Computed values

LDA+U gives tetragonal CrLi₂O₄Rb [I4̄2m] (no spin) a density of states within about 0.4 eV of the Fermi energy of 0.411 states/eV per atom.
r2SCAN meta-GGA gives γ-Ti3O5 [C2/c] (-2.4% uniaxial strain along [100]) a density of states within about 0.4 eV of the Fermi energy of 0.649 states/eV per atom, a strain energy per atom of 3.232 meV per atom and a uniaxial tensile stress (negative in compression) of -3.835 GPa.
r²SCAN+SOC predicts that U$_2$Cu$_4$Bi$_5$ [I4/mmm, tetragonal] (remark: not the ground state) has a density of states within about 0.4 eV of the Fermi energy of 0.613 states/eV per atom, a maximum local spin moment of 2.416 μB and a largest orbital moment magnitude on any atom of 1.944 μB.
r2SCAN meta-GGA predicts that Ca2LaIn9 [P4/mmm] has a density of states within about 0.4 eV of the Fermi energy of 0.471 states/eV per atom.
GGA-PBEsol gives Ti$_2$MoRh [Fm$\bar{3}$m, cubic] a density of states within about 0.4 eV of the Fermi energy of 0.794 states/eV per atom.
GGA-PBEsol predicts that IrGe$_4$ [P3$_1$21, trigonal] (under uniaxial strain of +1% in the [11$\bar{2}$0] direction) has a density of states within about 0.4 eV of the Fermi energy of 0.248 states/eV per atom, a strain energy per atom of 0.712 meV per atom and a uniaxial tensile stress (negative in compression) of 1.336 GPa.
r²SCAN+D3(BJ) gives SnAu2H8 [P-1] (-0.8% uniaxial strain along [100]) (remark: doubtful: the average over energy may be far from the value at the Fermi level itself, and can even change the other way) a density of states within about 0.4 eV of the Fermi energy of 0.035 states/eV per atom.
r2SCAN meta-GGA predicts that CoNi$_{12}$Au$_3$ [P4/mmm, tetragonal] (at the lattice parameters of CoNi$_{12}$Cu$_3$) has a density of states within about 0.4 eV of the Fermi energy of 1.085 states/eV per atom, a near-E$_F$ spin polarization of -72.40 %, a Hill-averaged shear modulus G$_H$ of 118.7 GPa, an isotropic Young's modulus in the Voigt–Reuss–Hill (VRH) scheme of 318.7 GPa, a C11 of 429.8 GPa and a C12 of 290.3 GPa.
r2SCAN meta-GGA predicts that Ni$_5$Cu$_3$In$_4$ [P3m1, trigonal] (at 12 GPa) has a density of states within about 0.4 eV of the Fermi energy of 0.486 states/eV per atom.
DFT-LDA gives AgCu$_2$O$_4$ [Imma, orthorhombic] a density of states within about 0.4 eV of the Fermi energy of 0.480 states/eV per atom.
r2SCAN meta-GGA predicts that TaWSn2S8 [P3m1] has a density of states within about 0.4 eV of the Fermi energy of 0.208 states/eV per atom.
r2SCAN meta-GGA gives In$_5$GaNAs$_5$ [Cm, monoclinic] (at 2 GPa) a density of states within about 0.4 eV of the Fermi energy of 0.093 states/eV per atom.
DFT-LDA gives Co$_{10}$CuNi [Cm, monoclinic] a density of states within about 0.4 eV of the Fermi energy of 1.110 states/eV per atom, a near-E$_F$ spin polarization of -34.60 % and a maximum local spin moment of 1.552 μB.
MS0 predicts that Sc$_8$C$_2$N$_2$Se$_3$S [C2/m, monoclinic] (-4.5% biaxial strain parallel to (001)) has a density of states within about 0.4 eV of the Fermi energy of 0.242 states/eV per atom.
HSE06 hybrid DFT predicts that MgZrGa$_6$ [C2/m, monoclinic] (C2/m-ordered) has a density of states within about 0.4 eV of the Fermi energy of 0.326 states/eV per atom.
r2SCAN meta-GGA predicts that Ga$_2$B$_4$N$_5$Sb [P3m1, trigonal] has a density of states within about 0.4 eV of the Fermi energy of 0.175 states/eV per atom.
mBEEF predicts that LiBi$_3$O$_8$ [C2/m, monoclinic] has a density of states within about 0.4 eV of the Fermi energy of 0.119 states/eV per atom.
DFT-LDA gives Ti$_4$CoNi$_3$ [Cm, monoclinic] (Cm site ordering, fraction of unlike pairs = 50%) a density of states within about 0.4 eV of the Fermi energy of 0.907 states/eV per atom.
MS0 gives TiVNi$_2$Si$_4$ [I4/mmm, tetragonal] a density of states within about 0.4 eV of the Fermi energy of 0.516 states/eV per atom.
DFT-LDA gives NbW$_3$SSe$_7$ [P3m1, trigonal] (at 4.5 GPa) a density of states within about 0.4 eV of the Fermi energy of 0.227 states/eV per atom.
WC gives Co$_{10}$NiPtAl$_4$ [Imm2, orthorhombic] (under uniaxial strain of -4.5% in the [100] direction) a density of states within about 0.4 eV of the Fermi energy of 1.153 states/eV per atom, a near-E$_F$ spin polarization of -60.77 % and a maximum local spin moment of 1.363 μB.
GGA-PBEsol predicts that FeCu$_2$Zn [P4/mmm, tetragonal] (remark: doubtful) has a density of states within about 0.4 eV of the Fermi energy of 0.544 states/eV per atom, a near-E$_F$ spin polarization of -38.24 %, a Hill-averaged shear modulus G$_H$ of 65.28 GPa, an isotropic Young's modulus in the Voigt–Reuss–Hill (VRH) scheme of 171.6 GPa, a highest Γ-point phonon frequency of the simulation cell of 259.6 cm-1 and a maximum local spin moment of 2.533 μB.
rev-vdW-DF2 gives HfMo$_3$Se$_2$Te$_6$ [P3m1, trigonal] (under uniaxial strain of -2.4% in the [0001] direction) a density of states within about 0.4 eV of the Fermi energy of 0.280 states/eV per atom.
BEEF-vdW gives Cu$_3$IrCd$_8$ [Pm$\bar{3}$m, cubic] a density of states within about 0.4 eV of the Fermi energy of 0.419 states/eV per atom, a Hill-averaged shear modulus G$_H$ of 5.71 GPa, an isotropic Young's modulus in the Voigt–Reuss–Hill (VRH) scheme of 16.49 GPa, a C11 of 63.87 GPa, a C12 of 42.67 GPa and a C44 of 3.67 GPa.
r2SCAN meta-GGA predicts that Hf$_2$V$_6$SiGe$_3$ [C2, monoclinic] (at the lattice parameters of Hf$_2$Ta$_6$SiGe$_3$) has a density of states within about 0.4 eV of the Fermi energy of 0.914 states/eV per atom.
r2SCAN meta-GGA predicts that Ca$_5$Ir$_3$S$_{12}$ [P$\bar{6}$2m, hexagonal] (+1.6% [1$\bar{1}$00] uniaxial strain, lateral dimensions fixed) has a density of states within about 0.4 eV of the Fermi energy of 0.673 states/eV per atom, a strain energy per atom of 0.963 meV per atom and a uniaxial tensile stress (negative in compression) of 0.822 GPa.
DFT-LDA predicts that TiNbSe$_4$ [C2/m, monoclinic] (remark: doubtful: the average over energy may be far from the value at the Fermi level itself, and can even change the other way) has a density of states within about 0.4 eV of the Fermi energy of 0.481 states/eV per atom.
SCAN gives TiPdGe [Pnma, orthorhombic] (at 20 GPa) a density of states within about 0.4 eV of the Fermi energy of 0.343 states/eV per atom.
HISS predicts that Mn$_2$FePt$_9$ [P$\bar{3}$m1, trigonal] has a density of states within about 0.4 eV of the Fermi energy of 0.318 states/eV per atom, a near-E$_F$ spin polarization of 4.41 % and a maximum local spin moment of 4.396 μB.
r2SCAN meta-GGA gives V3Cr4 [R-3] a density of states within about 0.4 eV of the Fermi energy of 0.872 states/eV per atom.
r²SCAN+rVV10 predicts that C$_{14}$H$_4$Te$_{12}$ [P$\bar{1}$, triclinic] (at 3 GPa) has a density of states within about 0.4 eV of the Fermi energy of 0.097 states/eV per atom.
GGA-PBEsol gives VAg$_8$ [I4/mmm, tetragonal] (spin-unpolarized) a density of states within about 0.4 eV of the Fermi energy of 0.943 states/eV per atom and an energy relative to the solution obtained from ferromagnetic initial spins of 560.9 meV per V atom.